Cd₄HgSe₂Te₃ (space group R3m) / PBEsol / E_form: -0.38 eV/atom